rhombohedral Ba8RhBi (R-3)
functional: r2SCAN
mass density: 4.21 g/cm^3
energy relative to the most stable decomposition products: 97 meV atom⁻¹
atomization energy per atom: 2.72 eV atom⁻¹
electronic density of states at the Fermi level N(E_F): 0.64 per eV per atom

tetragonal Ni2BeH2 (I4/mmm)
functional: r2SCAN
mass density: 6.51 g/cm^3
atomization energy per atom: 3.66 eV atom⁻¹
electronic density of states at the Fermi level N(E_F): 0.309 per eV per atom